Simulation summary

We ran r²SCAN on Hf4InSnC2 (space group P-6m2) and found that its DOS(EF) is 0.31 per eV per atom.
When Ni7GaSb2 (space group I4/mmm) is calculated with r²SCAN, the real part of the relative permittivity at 633 nm is -12 and the ε2 at 633 nm is 18.
When ZrMn2P2 (space group I4/mmm) is calculated with r²SCAN, the shear modulus of elasticity is 81.2 GPa, the E is 203 GPa, the ν is 0.25, the calculated density is 6.41 g/cm3, the bulk modulus under hydrostatic loading is 131 GPa and the elastic anisotropy index Aᵁ is 0.49.
When La3Mg3Ir2Pt (space group P-62m) is calculated with r²SCAN, the DOS(EF) is 0.48 per eV per atom.
We ran r2SCAN+rVV10 on AcCr4Se8 (space group R-3m) and found that its ρ × λ (worst axis) is 747 ×10⁻¹⁶ Ω m² and its degree of transport spin polarisation is 67 %.
When Ac(CN2)F (space group Cmcm) is calculated with r²SCAN, the energy above the convex hull is 0.0 meV per atom, the cohesive energy per atom is 6.25 eV per atom, the calculated density is 6.56 g/cm3 and the heat of formation with spin-orbit effects included is -1.932 eV per atom.
We ran r2SCAN+U on Cs2RbMnO4 (space group Imm2) and found that its shear modulus of elasticity is 12.1 GPa, its E is 31.3 GPa, its ν is 0.29, its calculated density is 4.29 g/cm3, its bulk modulus under hydrostatic loading is 24.7 GPa and its elastic anisotropy index Aᵁ is 0.60.
We ran r²SCAN on Fe2NiAl (space group Immm) and found that its CIELAB lightness L* is 77, its CIE 1976 a* coordinate is 3, its CIELAB yellow-blue coordinate b* is 4 and its C*ab is 5.